1. pair of neutral Ga and Re atoms in vacuum, energy: CM frame, scattering: classical, potential: repulsive part, state: lowest found: scalar-relativistic r2SCAN (remark: not checked against measurements) σMT(E = 100 eV) 4.52 Å², σMT(E = 300 eV) 2.89 Å², σMT(E = 1000 eV) 1.65 Å², σMT(E = 3000 eV) 0.930 Å²
2. complexed product pair [Al(CH3)2(NH2)···Si(CH3)(OSiH3)3] from the reaction of Al(CH3)3 with Si(NH2)(OSiH3)3 in the gas phase, singlet; second reactant: a molecular model of an amino group on oxide; surface modeled: silicon oxynitride: ωB97M-V//ωB97X-D3(BJ) (remark: not checked against measurements) relative enthalpy at 298 K (vs. separated reactants) -123.2 kJ mol⁻¹
3. the aqueous cleavage of the Si-N bond of Si(OH)3-NHSi(OH)3 (a cluster model of silicon nitride) by HF, 3 further explicit waters, etchant at 1 mol/L, associative path: LC-ωPBE-D3(BJ)/SMD//B3LYP-D4 (remark: this method missed its lab check; the change with temperature is unreliable; ωB97M-V's Si-N barriers are far below those from measured etch rates) log10 of the reaction rate per bond in 1/s from the Eyring equation at 80 °C with 1 M etchant 4.5
4. OSG (SiCOH) with a Si-CH2-Si to Si-O-Si ratio of 1:3 (Si32C16O48H32 cell), reaction Si-O + HCl → Si-Cl + H-O of one molecule with one Si-O bond, scission of a representative 1.62 Å bond, with 3 O and 1 C around the attacked silicon and 2 Si subtending 142° at the leaving oxygen: r2SCAN on r2SCAN+rVV10 geometries (remark: barely checked against measurements; the glass is a bond-switching model; probably about 0.2 eV too low, to judge by coupled cluster on molecules; the highest of 2 saddles; the attacked bond doesn't fully break; a higher saddle may lie on the way) saddle-point energy (isolated molecule + pristine glass taken as zero) 2.20 eV, activation energy relative to the molecule's lowest-energy state next to the bond 2.20 eV